First-principles data

| compound | functional | length of the reacting Ru–Cl bond in the first reactant [Å] | Mayer bond index for the Ru-Cl bond that reacts in the first reactant | Hirshfeld stockholder charge of the first reactant's ruthenium atom [e] | r(H-I) for the reacting bond of reactant 2 [Å] | Mayer bond order (MBO) of the reactive H–I bond in the second reactant |
|---|---|---|---|---|---|---|
| RuCl2(CO)3 + HI → RuClI(CO)3 + HCl (gas-phase protonolysis) | ωB97X-D3(BJ) | 2.31 | 0.95 | 0.39 | 1.61 | 0.99 |